First-principles data

[r²SCAN+D3(BJ)+SOC] CaAs2 (space group No. 62), (001) facet, 10.4 Å thick: work function φ = 3.49 eV
[r²SCAN+D3(BJ)] CuSnO3 (space group Pmma): volume = 11.6 Å³ per atom
[r²SCAN] Cs6OTe2 (space group No. 147), selenium atom occupying a tellurium lattice site, 1 out of 6: calculated maximum gap around the Fermi energy = 2.109 eV, calculated energy of the lowest unoccupied state relative to the highest occupied state = 2.109 eV
[mBEEF] SrLaAgSe3 (space group No. 11), (100) facet, 15.3 Å thick: IP = 5.63 eV